## W2Ir3Zn (space group P4/mmm)
DFT-r2SCAN results
density of states at the Fermi level with spin-orbit coupling: 0.45 per eV per atom
cohesive energy including spin-orbit coupling: 6.28 eV/atom

## Sc₃AuC (space group Imma, no. 74)
DFT-r2SCAN results
density of states at the Fermi level with spin-orbit coupling: 0.80 per eV per atom

## Cu₄Au (space group C2/m, no. 12)
DFT-r2SCAN results
density of states at the Fermi level with spin-orbit coupling: 0.27 per eV per atom

## NdOs2B2 (space group Fddd)
DFT-r2SCAN results
density of states at the Fermi level with spin-orbit coupling: 0.35 per eV per atom

## Pd₄Sb (space group Cmmm, no. 65)
DFT-r2SCAN results
density of states at the Fermi level with spin-orbit coupling: 0.45 per eV per atom

## PdCuAu14 (space group P4/mmm)
DFT-r2SCAN results
density of states at the Fermi level with spin-orbit coupling: 0.28 per eV per atom

## RhIr2Cu (space group C2/m)
DFT-r2SCAN results
density of states at the Fermi level with spin-orbit coupling: 0.77 per eV per atom
cohesive energy including spin-orbit coupling: 5.46 eV/atom

## Ta2CrFe3 (space group R-3m)
DFT-r2SCAN results
density of states at the Fermi level with spin-orbit coupling: 0.75 per eV per atom
cohesive energy including spin-orbit coupling: 5.43 eV/atom